Calculated properties

Compound & Space group & System & Theory & Remark & Result & expt. \\
\hline
tetragonal VSiSb & No. 129 & - & rVV10 & - & density of states within about 0.4 eV of the Fermi level 0.308 states/eV per atom & - \\
hexagonal Sc5Sb3S & No. 193 & In substituting for Sc (8-fold site), 3.33% In-doped & HSE06 & - & density of states within about 0.4 eV of the Fermi level 0.513 states/eV per atom & - \\
Mg2Au9 & P-1 & neutral Mg vacancy, 33-atom cell & PBEsol & - & density of states within about 0.4 eV of the Fermi level 0.269 states/eV per atom & - \\
monoclinic Zr6CN5 & No. 12 & - & r2SCAN & - & density of states within about 0.4 eV of the Fermi level 0.276 states/eV per atom & - \\
trigonal Zr10Si7 & No. 162 & Sn substituting for Si (6-fold site), 1/21 substitution & BEEF-vdW & - & density of states within about 0.4 eV of the Fermi level 0.635 states/eV per atom & - \\
cubic Fr2NaInF6 & No. 225 & (110)-oriented surface, 12.7 Å thick film & HISS & - & electron affinity 1.88 eV & - \\
monoclinic Mg3S2Te & No. 8 & - & PET-MAD-S 1.6 (machine-learned potential) & - & shear modulus (Hill average) 18.53 GPa; Young's modulus (Hill average) 49.36 GPa; highest zone-centre vibration of the computed cell 356.8 cm⁻¹; Poisson's ratio (Hill average) 0.332; longitudinal speed of sound in a polycrystal 5.111 km/s; transverse speed of sound in a polycrystal 2.563 km/s & - \\
hexagonal HfPdZn4 & No. 191 & neutral B interstitial defect, 36-atom supercell, referenced to the pure elements & HSE06 & doubtful: it includes the strain energy of another functional's geometry & formation energy 1.17 eV & - \\
monoclinic Sc4BBr3Cl2 & No. 12 & (010)-oriented surface, 7.2 Å thick film & HSE06 & doubtful & electron affinity 2.42 eV & - \\
CaSnGe3O9 & C2 & - & PBEsol & doubtful & hole mass (harmonic mean over directions) 3.644 m_e & - \\
MoSiC2 & R3m & - & PBEsol & - & elastic Debye temperature 627.2 K & - \\
trigonal K2MgCoH6 & No. 147 & neutral K self-interstitial, 30 atoms per supercell & HSEsol & - & density of states within about 0.4 eV of the Fermi level 0.079 states/eV per atom; spin polarisation near the Fermi level 100 %; net spin moment of the cell 4 μB; largest spin moment on one atom 1.028 μB & - \\
monoclinic In8P4As3Sb & No. 8 & neutral vacant In site (site 6 of 8), 32-atom supercell, referenced to the pure elements & r2SCAN & doubtful & formation energy 3.90 eV & - \\
cubic Ta3Mo13 & No. 221 & - & MACE-MPA-0 (machine-learned potential) & - & bulk modulus 308 GPa & - \\
hexagonal Y6AlTe2 & No. 189 & neutral Te antisite on the Y site (11-fold site), 27-atom supercell, referenced to the pure elements & HSE06 & doubtful: it includes the strain energy of another functional's geometry & formation energy -1.51 eV & - \\
Ba2SrFeO6 & I4/m & S substituting for O (site 1 of 2), 1 in 24 & PBEsol+DMFT & - & largest lasting moment of a d shell in the paramagnet 2.742 μB; largest instantaneous moment of a d shell 3.031 μB & - \\
tetragonal Hf4Ru3Ir & No. 139 & (100)-oriented surface, 11.4 Å thick film & r2SCAN & - & mean distance to the nearest neighbour 2.730 Å; distance between the film's outermost nuclei 9.269 Å; shortest distance between two atoms 2.626 Å & - \\
orthorhombic AgInSe2 & No. 43 & - & r2SCANh & - & calculated band gap 0.99 eV & AgInSe2 (chalcopyrite, I-42d): band gap = 1.24 eV (300 K) \\
PtCu2 & P-3m1 & - & MEAM (force field) & - & volume 13.3 Å³ per atom & - \\
CdZn3O4 & R-3m & - & PBEsol & - & bulk modulus 175 GPa & - \\
B20 CoSi & P213 & Rh substituting for Si, 1 in 16 & TM & doubtful: it includes the strain energy of another functional's geometry & substitution energy 2.84 eV & - \\
rhombohedral Cs3GaF6 & No. 148 & (11-20)-oriented surface, 13.4 Å thick film & HSE06 & - & calculated band gap 6.96 eV & - \\
monoclinic Y2Zr2N3 & No. 12 & - & HSE06 & - & formation energy -1.59 eV per atom & - \\
HCuTlSO5 & P21/m & neutral O vacancy (site 1 of 4), 36-atom cell & AM05 & - & net spin moment of the cell 2 μB; largest spin moment on one atom 0.582 μB & - \\
rhombohedral Cd5Zn2Se3Te4 & No. 160 & Sb substituting for Se (site 2 of 3), 1/9 substitution & LDA & doubtful & net spin moment of the cell 0.000 μB; largest spin moment on one atom 0.000 μB & - \\
ScHfAg4 & P4/mmm & neutral Sc vacancy, 24-atom cell & r2SCAN & - & density of states within about 0.4 eV of the Fermi level 0.513 states/eV per atom & - \\
Mg2CdSn3O6 & Cm & neutral Cd vacancy, 48-atom cell & r2SCAN+D3(BJ) & - & mean outward shift of the defect site's first shell of neighbours 0.060 Å; largest shift of a host atom 0.319 Å & - \\
SrHfP2 & R3m & Te substituting for P (6-fold site), 1 in 14 & OFR2 & doubtful: it includes the strain energy of another functional's geometry & substitution energy 0.30 eV & - \\
Ca3Pd & - & (010) thin film, roughly 10 Å in thickness, outermost Ca sites occupied by Sr & r2SCAN & - & work function 2.48 eV & - \\
D023 ZrAl3 & No. 139 & (100)-oriented surface, 8.0 Å thick film & r2SCAN & - & calculated band gap 0.00 eV & bulk ZrAl3 (tetragonal, I4/mmm): band gap = 0 eV (a metal, no gap) \\
monoclinic Ba4Ag2N & No. 11 & (010)-oriented surface, 7.7 Å thick film & HSE06 & - & calculated band gap 0.00 eV & - \\
Y2ZrIr3 & P63/mmc & (10-10) surface, 14.6 Å film & PBEsol & - & surface energy 1.95 J/m² & - \\